| Formula | Symmetry | Case | Theory | Result | expt. |
|---|---|---|---|---|---|
| Na2 O3 Zn2 | P4_12_12, tetragonal | - | DFT-r2SCAN | mass per unit volume 4.14 g/cm³; formation energy ΔEcp relative to the most competing phases 53 meV/atom; cohesive energy (E_coh) 3.48 eV/atom | - |
| Zr6O2N | Pnnm | - | DFT-r2SCAN | mass per unit volume 6.84 g/cm³; formation energy ΔEcp relative to the most competing phases 20 meV/atom; cohesive energy (E_coh) 6.72 eV/atom; N(EF) 0.50 per eV per atom | - |
| Al1 O5 Sr2 Y1 | C2/m, monoclinic | - | DFT-r2SCAN | mass per unit volume 5.24 g/cm³; cohesive energy (E_coh) 6.20 eV/atom | - |
| Ag5 S4 Ti1 | P4/mmm, tetragonal | - | r2SCAN+rVV10 | mass per unit volume 5.89 g/cm³; formation energy ΔEcp relative to the most competing phases 237 meV/atom; cohesive energy (E_coh) 3.59 eV/atom; N(EF) 0.38 per eV per atom | - |
| Au2 Hf1 Pt1 Sr1 | P2_1/m, monoclinic | - | DFT-r2SCAN | mass per unit volume 12.90 g/cm³; formation energy ΔEcp relative to the most competing phases 57 meV/atom; cohesive energy (E_coh) 5.04 eV/atom; N(EF) 0.39 per eV per atom | - |
| Al2 Br6 Dy1 P1 | P2/c, monoclinic | - | r2SCAN+rVV10 | mass per unit volume 3.86 g/cm³; formation energy ΔEcp relative to the most competing phases 100 meV/atom | - |
| Hf1 N2 Sn1 | R3m, rhombohedral | - | DFT-r2SCAN | mass per unit volume 8.34 g/cm³ | - |
| F2 Nb1 Te1 | P-1, triclinic | - | r2SCAN+rVV10 | mass per unit volume 5.74 g/cm³; formation energy ΔEcp relative to the most competing phases 112 meV/atom; cohesive energy (E_coh) 4.90 eV/atom; N(EF) 0.23 per eV per atom | - |
| Li2BiIO5 | P1 | - | DFT-r2SCAN | mass per unit volume 5.93 g/cm³; formation energy ΔEcp relative to the most competing phases 67 meV/atom; cohesive energy (E_coh) 3.59 eV/atom | - |
| Al1 Cr1 In1 Mn1 Ti4 | Pmm2, orthorhombic | - | DFT-r2SCAN | mass per unit volume 5.48 g/cm³; formation energy ΔEcp relative to the most competing phases 3 meV/atom; cohesive energy (E_coh) 4.20 eV/atom; N(EF) 0.45 per eV per atom | - |
| Ge1 S6 Ti2 Zn1 | Pmn2_1, orthorhombic | non-spin-polarized | r2SCAN+rVV10 | mass per unit volume 3.41 g/cm³; cohesive energy (E_coh) 4.53 eV/atom | - |
| Au4 Cl1 P1 | I4_1/amd, tetragonal | - | r2SCAN+rVV10 | mass per unit volume 10.74 g/cm³; formation energy ΔEcp relative to the most competing phases 286 meV/atom; cohesive energy (E_coh) 3.29 eV/atom; N(EF) 0.08 per eV per atom | - |
| Ba2 Mo2 N4 Sn1 | P1, triclinic | - | DFT-r2SCAN | mass per unit volume 5.14 g/cm³; formation energy ΔEcp relative to the most competing phases 121 meV/atom; cohesive energy (E_coh) 4.90 eV/atom; N(EF) 0.38 per eV per atom | - |
| Al1 N5 Ti3 | P6_3/mmc, hexagonal | - | DFT-r2SCAN | mass per unit volume 3.29 g/cm³; formation energy ΔEcp relative to the most competing phases 302 meV/atom; cohesive energy (E_coh) 6.01 eV/atom | - |
| Ir1 O5 Sb2 | Pc, monoclinic | - | r2SCAN+rVV10 | mass per unit volume 8.62 g/cm³; formation energy ΔEcp relative to the most competing phases 94 meV/atom; cohesive energy (E_coh) 4.70 eV/atom; N(EF) 0.21 per eV per atom | - |
| Sr3LaScN4 | P1 | - | DFT-r2SCAN | mass per unit volume 4.81 g/cm³; formation energy ΔEcp relative to the most competing phases 33 meV/atom; cohesive energy (E_coh) 4.78 eV/atom | - |
| N2 O3 Ti4 | Pmmm, orthorhombic | - | DFT-r2SCAN | mass per unit volume 4.93 g/cm³; formation energy ΔEcp relative to the most competing phases 14 meV/atom; cohesive energy (E_coh) 6.70 eV/atom; N(EF) 0.39 per eV per atom | - |
| Co1 Mn1 Nb1 | Imma, orthorhombic | - | DFT-r2SCAN | mass per unit volume 8.57 g/cm³; cohesive energy (E_coh) 4.87 eV/atom; N(EF) 0.99 per eV per atom | - |
| VSbO4Se | P4/nmm | - | r2SCAN+U+rVV10 | mass per unit volume 4.90 g/cm³; formation energy ΔEcp relative to the most competing phases 347 meV/atom; N(EF) 0.10 per eV per atom | - |
| Cs4SnGe8 | P1 | - | DFT-r2SCAN | mass per unit volume 4.04 g/cm³; formation energy ΔEcp relative to the most competing phases 13 meV/atom; cohesive energy (E_coh) 3.05 eV/atom | - |
| Fe6 Pd1 | P4/nmm, tetragonal | - | DFT-r2SCAN | mass per unit volume 8.48 g/cm³; formation energy ΔEcp relative to the most competing phases 13 meV/atom; cohesive energy (E_coh) 4.61 eV/atom; N(EF) 0.69 per eV per atom | - |
| PtTiO4 | P-31m | no spin | r2SCAN+U | mass per unit volume 8.09 g/cm³ | - |
| Lu2 Mo1 N4 | Pnma, orthorhombic | non-spin-polarized | DFT-r2SCAN | mass per unit volume 8.28 g/cm³; cohesive energy (E_coh) 6.20 eV/atom | - |
| P2 Pd15 | R-3, rhombohedral | - | DFT-r2SCAN | mass per unit volume 10.83 g/cm³; formation energy ΔEcp relative to the most competing phases 3 meV/atom; cohesive energy (E_coh) 4.29 eV/atom; N(EF) 0.35 per eV per atom | - |
| calcium ferrite-type MgAl2O4 | Pnma, orthorhombic | - | DFT-r2SCAN | mass per unit volume 3.95 g/cm³; formation energy ΔEcp relative to the most competing phases 90 meV/atom; cohesive energy (E_coh) 6.06 eV/atom | MgAl2O4 (Fd-3m): cohesive energy = 6.101 eV per atom; MgAl2O4 (spinel, Fd-3m): density = 3.55 g/cm³ (given as specific gravity) |
| Zr2AlSb2 | P4/nmm | - | r2SCAN+rVV10 | mass per unit volume 6.63 g/cm³; formation energy ΔEcp relative to the most competing phases 149 meV/atom; cohesive energy (E_coh) 4.83 eV/atom; N(EF) 0.61 per eV per atom | - |
| As1 Ge1 Se1 | Pnna, orthorhombic | non-spin-polarized | r2SCAN+rVV10 | mass per unit volume 4.88 g/cm³; cohesive energy (E_coh) 3.48 eV/atom | As1 Ge1 Se1 (Pnna): density = 5.03 g/cm³ (X-ray density, X-ray diffraction) |
| Hf1 Se3 Ti1 | R-3, rhombohedral | - | r2SCAN+rVV10 | mass per unit volume 7.15 g/cm³; formation energy ΔEcp relative to the most competing phases 17 meV/atom; cohesive energy (E_coh) 5.38 eV/atom; N(EF) 0.31 per eV per atom | - |
| B3 MgTe | - | - | r2SCAN+rVV10 | mass per unit volume 3.78 g/cm³; cohesive energy (E_coh) 3.19 eV/atom | MgTe (phase not stated): cohesive energy = 2.86 eV per atom (heats of formation); MgTe (wurtzite, P63mc): density = 3.86 g/cm³ (calculated (X-ray) density) |
| F2 Nb1 O4 V1 | P2_1/c, monoclinic | - | r2SCAN+rVV10 | mass per unit volume 3.36 g/cm³; formation energy ΔEcp relative to the most competing phases 36 meV/atom; cohesive energy (E_coh) 5.98 eV/atom | - |
| Ga3 Ge1 Y1 | I4/mmm, tetragonal | - | DFT-r2SCAN | mass per unit volume 6.28 g/cm³; formation energy ΔEcp relative to the most competing phases 118 meV/atom; cohesive energy (E_coh) 3.66 eV/atom; N(EF) 0.34 per eV per atom | - |
| Ba3 O3 Sr1 | Pmmn, orthorhombic | - | DFT-r2SCAN | mass per unit volume 4.75 g/cm³; formation energy ΔEcp relative to the most competing phases 41 meV/atom; cohesive energy (E_coh) 4.74 eV/atom; N(EF) 0.16 per eV per atom | - |